Simulation summary

Task: estimate the r2SCAN result for B impurity at the Sigma 11 (113) symmetric tilt boundary about [1-10] in fcc Rh (most stable site, one solute atom per 0.84 nm²).
Answer: closest B-Rh separation at the solute atom 2.09 Å, QTAIM charge of the B solute 0.21 e and Voronoi cell volume of the B solute 8.9 Å3

Q: What does r2SCAN give for B at the coincidence interface of Rh(111) with N-terminated WC-type TaN(0001) (most stable site, one solute atom per 1.00 nm², matched at 16:13 surface cells, rotated by 13.9°, TaN strained by 1.5% and 1.5%) (remark: an idealized interface, with no sites tried inside the TaN)?
A: The closest B-Rh separation at the solute atom is 2.03 Å, the QTAIM charge of the B solute is 0.34 e and the Voronoi cell volume of the B solute is 8.4 Å3.